{"formula": "α-quartz SiO2(0001) with 9.7 geminal silanols per nm²", "case": "etch step (*O)SiCl3 + HCl(g) + H2O(g) → *OH + H2O(g) + SiCl4(g) (HCl breaking the last Si-O back bond, with H2O as the proton's relay; once the site has reacted with 1 HCl), 1.44 nm² cell", "xc": "HSE06-D3(BJ)//r²SCAN+rVV10", "remark": "not checked against measurements; a proton is already shared or passed in the adsorbed state", "energy of co-adsorption of both molecules prior to reaction (exothermic negative) [eV]": -1.10}